r2SCAN predicts that FeSi2 [C2/m] has a shortest Fe–X distance (X any atom) of 2.282 Å.